F-doped Σ13 (510)[001] symmetric tilt grain boundary in bcc Mo (one solute atom per 0.76 nm²) was studied in RPBE (remark: only its sign in r2SCAN was checked against measurements), where its effect of solute on work of separation, per solute atom, Rice-Wang (positive = cohesion-enhancing, negative = embrittling), without solute rearrangement to other surface sites equals -2.83 eV.